DFT results

[r²SCAN] ZrTiTa2Si8 [Amm2], neutral Ti-on-Si antisite (next to 4 Si, 2 Ta and 2 Ti), 36-atom cell: mean outward displacement of first-shell atoms from the defect site = 0.069 angstrom, maximum host-atom displacement = 0.296 angstrom
[r²SCAN] Sr3LaPt8 [Cm, no. 8], neutral Sr vacancy (V_Sr) (next to 3 La, 12 Pt and 1 Sr), supercell of 36 atoms: mean outward displacement of first-shell atoms from the defect site = -0.074 angstrom, maximum host-atom displacement = 0.493 angstrom
[r²SCAN] CoAl3 [P63/mmc, no. 194], neutral Al on the Co site (Al_Co), supercell of 32 atoms: mean outward displacement of first-shell atoms from the defect site = 0.060 angstrom, maximum host-atom displacement = 0.097 angstrom
[r²SCAN] Ba2MgAg3Zn4 [P-4m2], neutral Ag-on-Zn antisite (site 2 of 3), 30-atom cell: mean outward displacement of first-shell atoms from the defect site = 0.105 angstrom